Q: What does r²SCAN give for Ti2CoNi2Si4 (P-3m1)?
A: The K0 is 167 GPa.

Q: What does MACE-MPA-0 (machine-learned potential) give for Ti3Ru2Mg3 (P-62m)?
A: The K0 is 96 GPa.

Q: What does PBEsol give for LiHoO2 (R-3m)?
A: The K0 is 90 GPa.

Task: estimate the PBEsol result for Rb4HClBr2 (P2/m).
Answer: K0 14 GPa

Q: What does PBEsol give for MnFe8Pt3 (P2/m) (remark: not the ground state)?
A: The K0 is 157 GPa.

Task: estimate the PBEsol result for Sr2Cu2BiSb (P-4m2) (on the lattice of Ca2Cu2BiSb).
Answer: K0 82 GPa

Q: What does PET-OMat-S (machine-learned potential) give for LaScPtPdZn4 (Amm2)?
A: The K0 is 82 GPa.

Task: estimate the Stillinger-Weber (force field) result for Cd8SeTe7 (Pmm2).
Answer: K0 44 GPa

Q: What does r²SCAN+rVV10 give for TeOCl4 (I4/m) (on the lattice of WOCl4)?
A: The K0 is 26 GPa.

Q: What does r²SCAN+rVV10 give for CdClI (P2_1/m)?
A: The K0 is 18 GPa.

Task: estimate the r²SCAN result for TaMoW6 (Cmmm).
Answer: K0 301 GPa

Task: estimate the HSE06 result for TiNbAs (P4/nmm).
Answer: K0 169 GPa